{"compound": "Ta4W3Mo", "space_group": "Pmmm", "system": "Nb substituting for Ta (next to 4 Mo and 4 W), 1 in 16", "method": "HSE06", "substitution energy [eV]": 0.1}
{"compound": "CdMgSTe", "space_group": "I212121, #24", "system": "phosphorus substitutional on sulfur (PS), substitution level 1/8", "method": "HSE06", "remark": "doubtful: it includes the strain energy of another functional's geometry", "substitution energy [eV]": 3.0}
{"compound": "vanadium disilicide", "space_group": "I4/mmm, #139", "system": "lead substitutional on silicon (Pb_{Si}), substitution level 1/18", "method": "PBEsol", "substitution energy [eV]": 3.6}
{"compound": "DyRh2Si2", "space_group": "I4/mmm, #139", "system": "zirconium substitutional on dysprosium (ZrDy), substitution level 1/5", "method": "SevenNet-0 (machine-learned potential)", "substitution energy [eV]": 0.7}
{"compound": "HfTi2SiO8", "space_group": "Cmm2", "system": "V substituting for Ti (site 2 of 2), 1 in 4", "method": "SCAN+rVV10", "remark": "doubtful: it includes the strain energy of another functional's geometry", "substitution energy [eV]": 2.2}
{"compound": "Mg2Rh9Zn", "space_group": "P4/mmm, #123", "system": "ruthenium substitutional on rhodium (RuRh) (site 1 of 4), substitution level 1/36", "method": "r2SCAN+D3(BJ)", "substitution energy [eV]": 0.6}
{"compound": "Ba2Cd", "space_group": "I4/mmm, #139", "system": "tin substitutional on cadmium (SnCd), substitution level 1/9", "method": "vdW-DF3-opt1", "remark": "doubtful: it includes the strain energy of another functional's geometry", "substitution energy [eV]": -0.9}
{"compound": "GeHf3", "space_group": "P1, #1", "system": "silicon substitutional on germanium (SiGe), substitution level 1/8", "method": "PBEsol", "substitution energy [eV]": -0.1}
{"compound": "CoGe2Ni7Si2", "space_group": "Pm, #6", "system": "iron substitutional on nickel (FeNi) (next to 1 Co, 1 Ge, 7 Ni and 4 Si), substitution level 1/14", "method": "PBEsol", "substitution energy [eV]": 0.4}
{"compound": "4H-zinc(II) sulfide", "space_group": "P63mc, #186", "system": "bromine substitutional on sulfur (BrS) (site 1 of 2), substitution level 1/16", "method": "AM05", "remark": "doubtful: it includes the strain energy of another functional's geometry", "substitution energy [eV]": 2.1}
{"compound": "C15 Cr2Nb", "system": "antimony substitutional on niobium (SbNb), substitution level 1/8", "method": "HSE06", "remark": "doubtful: it includes the strain energy of another functional's geometry", "substitution energy [eV]": -0.1}
{"compound": "In3GaPSb3", "space_group": "P1", "system": "Si substituting for P, 1 in 4", "method": "HSE06", "remark": "doubtful", "substitution energy [eV]": 1.5}